{"compound": "low-density a-InGaZnO4 model with ρ = 5.24 g·cm⁻³", "system": "Zn atom (bonded to 4 O at 1.91 to 2.22 Å), defect-free, quenched sample 6", "method": "HSE06 on r²SCAN geometries", "remark": "such values missed their lab check; a learned potential made the glass", "⁶⁷Zn NMR quadrupolar coupling parameter C_Q [MHz]": 27.4}